Nb$_{5}$In$_{3}$ [Cmmm, No. 65], constrained to the Hf$_{5}$In$_{3}$ lattice | HISS | computed electronic band gap: 0.0 eV
Sc$_{2}$AlCo$_{3}$ [R$\bar{3}$m, No. 166] | HSE06 (remark: doubtful: it relaxed to a cell whose proportions differ from the given one's by over 8%) | computed electronic band gap: 0.0 eV
NbNi$_{5}$ [C2/m, No. 12] | HSEsol | computed electronic band gap: 0.0 eV
Cu2HgGeSe3Te [Cm] | HSE06 (remark: doubtful) | computed electronic band gap: 0.5 eV